Calculated properties

bare Ru(0001) slab, reaction HfI4 → HfI4* (between the inhibitors) at a full inhibitor layer of butanal (bound by butanal → C4H7O* + ½ H2; 3.8 per nm²), 1.57 nm² cell / rev-vdW-DF2//r2SCAN+rVV10 (remark: not checked against measurements; the inhibitors move aside, over an unknown barrier) / ΔE_rxn (separated reactants → adsorbed products) -2.14 eV
the reaction Al(CH3)3I* + MoO2I* → Al(CH3)2I* + MoO2(CH3)I* on Mo(321) / r2SCAN+rVV10//rev-vdW-DF2 (remark: this method puts whole depositions too far uphill) / ΔE of reaction with adsorbates at infinite separation -1.42 eV